Computed values

compound, symmetry, functional, remark, formation energy [eV/atom], measured
ThCr2Si2-type SrCo2Si2, -, mBEEF, doubtful: it includes the strain energy of another functional's geometry, -0.42, -
YCuIn, #189, PET-MAD-S 1.6 (machine-learned potential), -, -0.51, -
coesite (silicon(IV) oxide), -, DFT-HSE06, -, -2.90, formation enthalpy = -216.4 kcal/mol (coesite)
La2AuP2O, C2/m, MS1, doubtful: it includes the strain energy of another functional's geometry, -1.86, -
Ba2ZnSi2O7, #15, r²SCAN-L, doubtful: it includes the strain energy of another functional's geometry, -2.89, -
Na2LiMoO3F3, R3, DFT-PBEsol, -, -2.48, -
Mn3CrCo4Ge4, C2/m, PET-OMat-S (machine-learned potential), -, -0.18, -
ordered Zr0.5Ti0.5VN2, #166, DFT-HSE06, -, -1.36, -
ScHfZrZn3, I4/mmm, DFT-HSE06, -, -0.29, -
Sr2CaIn2As4, #12, MS1, doubtful: it includes the strain energy of another functional's geometry, -0.86, -
ordered Sb2Se0.5Te2.5, #10, MACE-MPA-0+D3(BJ) (machine-learned potential), -, -0.17, -
Bi7SbO4S8, I4mm, r²SCAN+D3(BJ), -, -0.80, -
HfTi2Cu4Si4, #44, DFT-PBEsol, -, -0.52, -
SnGe2, #74, optB88-vdW, doubtful: it includes the strain energy of another functional's geometry, 0.07, -
CaMg8Rh4, #139, MS2, doubtful: it includes the strain energy of another functional's geometry, -0.31, -
MgSbSe2I, #12, r²SCAN+D3(BJ)-ATM+SOC, doubtful: it includes the strain energy of another functional's geometry, -0.88, -